Calculated properties

| compound | method | remark | result |
|---|---|---|---|
| tetragonal Ba$_{2}$Nb$_{5}$O$_{9}$(001)/zinc-blende BeTe(100) interface, lattice match 2 | r2SCAN+rVV10 with HSE06 band edges | this method failed a lab check: a barrier's change between two metals on one substrate | barrier height Φ$_{Bn}$ 0.871 eV; barrier height Φ$_{Bp}$ 1.51 eV |
| tetragonal Hf$_{2}$Si(211)/rhombohedral RbSmS$_{2}$(0001) interface | r2SCAN+rVV10 with HSE06 band edges | this method failed a lab check: a barrier's change between two metals on one substrate; 4f levels left out | barrier height Φ$_{Bn}$ 2.83 eV; barrier height Φ$_{Bp}$ 0.264 eV |
| Gd/In$_{2}$AsP(001) contact | r2SCAN with HSE06 band edges | this method failed a lab check: a barrier's change between two contacts on one III–V crystal; this method failed a lab check: a barrier's change between two nitrides or other such compounds on Si or Ge; 4f levels left out | barrier height Φ$_{Bn}$ -0.176 eV; barrier height Φ$_{Bp}$ 0.927 eV |
| Pt(001) on GeO2(100) (rutile structure) | r2SCAN+rVV10 with HSE06 band edges | - | barrier height Φ$_{Bn}$ 0.0305 eV |
| orthorhombic perovskite-structured YAlO$_{3}$(100)–Ru(0001) interface | r2SCAN+rVV10 with HSE06 band edges | - | barrier height Φ$_{Bn}$ 3.45 eV |
| PdBi$_{2}$/single-layer WSe$_{2}$ junction | r2SCAN+rVV10 with HSE06 band edges | this method failed a lab check: a barrier's change between two contacts, against spectra | barrier height Φ$_{Bn}$ 0.548 eV; barrier height Φ$_{Bp}$ 1.20 eV |
| VSi$_{2}$/CdS(10$\bar{1}$0) contact | r2SCAN with HSE06 band edges | this method failed a lab check: a barrier's change between two contacts on one III–V crystal; this method failed a lab check: a barrier's change between two nitrides or other such compounds on Si or Ge | barrier height Φ$_{Bn}$ 0.318 eV; barrier height Φ$_{Bp}$ 1.85 eV |
| ε-Cu$_{15}$Si$_{4}$(100)/cubic SrZrO$_{3}$(100) interface | r2SCAN+rVV10 with HSE06 band edges | this method failed a lab check: a barrier's change between two metals on one substrate | barrier height Φ$_{Bn}$ 1.15 eV; barrier height Φ$_{Bp}$ 3.70 eV |